Simulation summary

- cubic cobalt disilicide (CoSi₂) (No. 225), Re_Co, element-rich limits at μ_i = μ_i(pure element) or where a vacancy formation energy reaches zero, other compounds neglected: RPBE on r2SCAN geometries (remark: not checked against measurements) solution energy (Co-rich, Re from bulk Re) 2.25 eV, solution energy (Si-rich, Re from bulk Re) 1.01 eV
- C on Si's site near the interface of nitrided SiO2 on the polar faces of 4H-SiC, 1.1 Å into the 4H-SiC from interface 2, the C face, (000-1), of 4H-SiC against nitrided SiO2, at a site bonded to 2 C + 2 N: TASK (remark: one site in one model; shallow levels aren't counted; includes a wider rearrangement of the stack; its rebonding leaves an atom further out short of a bond) stable charge with the Fermi level at the VBM of 4H-SiC 2 e, stable charge with the Fermi level at the CBM of 4H-SiC -2 e
- fluorinated (-111)-oriented slab of monoclinic ZrO₂ with 18.0 × 10¹⁴ fluorine atoms per cm², ligand transfer F* + TiCl4 → Cl* + TiFCl3, which hands Cl to a top Zr atom (originally bonded to 5 F and 3 O; already with 1 Cl in place of as many F), in-plane supercell area: 1.33 nm2: rev-vdW-DF2//r2SCAN+rVV10 (remark: r2SCAN+rVV10 missed its lab check on barriers; the saddle may be that of another motion; the starting surface has a lower form; the surface is metastable, as it has a lower form) activation barrier (from the adsorbed state) 0.46 eV, transition-state energy (relative to the separated reactants) 0.08 eV, reverse barrier (from an intermediate) 0.14 eV
- HfC (Fm-3m), dissolved Os, rich limits set by the pure elements or spontaneous vacancies, ignoring other compounds: RPBE on r2SCAN geometries (remark: the same calculation in r2SCAN missed its lab check; this route is in doubt) equilibrium activation energy of diffusion by Hf vacancies, from its most stable site (Hf-rich) 11.11 eV, equilibrium activation energy of diffusion by Hf vacancies, from its most stable site (C-rich) 9.99 eV